{"compound": "film of Si3N4 (11-20) [P63/m] on MgF2 (110) [P42/mnm]", "method": "r2SCAN+rVV10", "ideal work of separation [J/m^2]": 1.54, "shortest interfacial contact distance [Å]": 1.71, "interfacial dipole [eV]": 0.58}
{"compound": "In(101) on Mo-ended MoC(0001) (tungsten carbide structure)", "method": "r2SCAN+rVV10", "ideal work of separation [J/m^2]": 2.85, "work of adhesion (limited to the metal's work of cohesion) [J/m^2]": 1.03, "contact angle [degrees]": 0, "interfacial distance [Å]": 2.40}